{"compound": "calcium-ferrite-type CaGa2O4", "space_group": "Pnma", "method": "r²SCAN+rVV10", "total magnetic moment per atom [μ_B/atom]": 0.00}
{"compound": "tetragonal ZrTa₂Al₄", "space_group": "I4/mmm", "method": "DFT (r2SCAN)", "total magnetic moment per atom [μ_B/atom]": 0.00}
{"compound": "triclinic Ag₂HgGeSe₃S", "space_group": "P1", "method": "r²SCANh", "total magnetic moment per atom [μ_B/atom]": 0.00}
{"compound": "tetragonal LaScCd", "space_group": "P4/nmm", "method": "DFT (r2SCAN)", "remark": "the magnetic order is undecided", "total magnetic moment per atom [μ_B/atom]": 0.05}
{"compound": "rhombohedral CdAlBiTe", "space_group": "R3m", "method": "hybrid DFT (HSE06)", "total magnetic moment per atom [μ_B/atom]": 0.00}
{"compound": "B20 RuGe", "method": "hybrid DFT (HSE06)", "total magnetic moment per atom [μ_B/atom]": 0.00}
{"compound": "orthorhombic La₂Ni₂Zn", "space_group": "Immm", "method": "r²SCAN+rVV10", "total magnetic moment per atom [μ_B/atom]": 0.00}
{"compound": "orthorhombic dilithium acetylide", "space_group": "Immm", "method": "hybrid DFT (HSE06)", "total magnetic moment per atom [μ_B/atom]": 0.00}
{"compound": "triclinic Sr₅Cr₂N₇", "space_group": "P-1", "method": "DFT (r2SCAN)", "total magnetic moment per atom [μ_B/atom]": 0.00}
{"compound": "LiMnCl3", "space_group": "C2/m", "method": "r²SCAN+U+rVV10", "total magnetic moment per atom [μ_B/atom]": 0.00}
{"compound": "hexagonal Sc₂Cu₃Si", "space_group": "P6₃/mmc", "method": "DFT (r2SCAN)", "total magnetic moment per atom [μ_B/atom]": 0.00}
{"compound": "K4CdO3", "space_group": "Cc", "method": "DFT (r2SCAN)", "total magnetic moment per atom [μ_B/atom]": 0.00}
{"compound": "monoclinic Bi₅Se₅S₂", "space_group": "C2/m", "method": "r²SCAN+rVV10", "total magnetic moment per atom [μ_B/atom]": 0.00}
{"compound": "hexagonal KGe₂V₃O₉", "space_group": "P6₃/mmc", "method": "r²SCAN+U", "total magnetic moment per atom [μ_B/atom]": 0.00}
{"compound": "hexagonal Ca₃GaN₃", "space_group": "P6₃/m", "method": "DFT (r2SCAN)", "total magnetic moment per atom [μ_B/atom]": 0.00}
{"compound": "Rh3CdB", "space_group": "Pm-3m", "method": "DFT (r2SCAN)", "total magnetic moment per atom [μ_B/atom]": 0.00}
{"compound": "Pb2EuI6", "space_group": "P-31m", "method": "r²SCAN+rVV10", "remark": "the magnetic order is undecided", "total magnetic moment per atom [μ_B/atom]": 0.78}
{"compound": "monoclinic Ba₆NiAg₂", "space_group": "P2₁/c", "method": "r²SCAN+rVV10", "remark": "the magnetic order is undecided", "total magnetic moment per atom [μ_B/atom]": 0.07}
{"compound": "tetragonal CaMgBi", "space_group": "I4/mmm", "method": "r²SCAN+rVV10", "total magnetic moment per atom [μ_B/atom]": 0.00}
{"compound": "hexagonal Ca₄Mg₃H₁₄", "space_group": "P-62m", "method": "r²SCAN+rVV10", "total magnetic moment per atom [μ_B/atom]": 0.00}
{"compound": "monoclinic Sn₂Nb₂O₇", "space_group": "C2/m", "method": "DFT (r2SCAN)", "total magnetic moment per atom [μ_B/atom]": 0.00}
{"compound": "WC-type ZrSe", "space_group": "P-6m2", "method": "r²SCAN+rVV10", "total magnetic moment per atom [μ_B/atom]": 0.00}
{"compound": "monoclinic MgP₂", "space_group": "C2/m", "method": "r²SCAN+rVV10", "total magnetic moment per atom [μ_B/atom]": 0.00}
{"compound": "monoclinic Ag₂SnTe₂Se", "space_group": "Cc", "method": "DFT (r2SCAN)", "total magnetic moment per atom [μ_B/atom]": 0.00}
{"compound": "RbRhP", "space_group": "P4/nmm", "method": "DFT (r2SCAN)", "total magnetic moment per atom [μ_B/atom]": 0.00}
{"compound": "hexagonal TlScS₂", "space_group": "P6₃/mmc", "method": "r²SCAN+rVV10", "total magnetic moment per atom [μ_B/atom]": 0.00}
{"compound": "eta carbide (Fe₂C)", "method": "DFT (r2SCAN)", "remark": "the magnetic order is undecided", "total magnetic moment per atom [μ_B/atom]": 1.28, "experimental value": "Fe2C (ε): saturation moment per atom = 1.15 μB"}
{"compound": "trigonal SrCa₂P₂", "space_group": "P-3m1", "method": "hybrid DFT (HSE06)", "total magnetic moment per atom [μ_B/atom]": 0.00}
{"compound": "tetragonal Hg₂Cd₂ZnSe₅", "space_group": "I-4m2", "method": "r²SCAN+rVV10", "total magnetic moment per atom [μ_B/atom]": 0.00}
{"compound": "Ti8Rh7Al15", "space_group": "Imm2", "method": "DFT (r2SCAN)", "total magnetic moment per atom [μ_B/atom]": 0.00}
{"compound": "α-NaAlO2", "space_group": "R-3m", "method": "DFT (r2SCAN)", "total magnetic moment per atom [μ_B/atom]": 0.00}
{"compound": "cubic MgTi₃Co₄", "space_group": "Im-3m", "method": "DFT (r2SCAN)", "total magnetic moment per atom [μ_B/atom]": 0.24}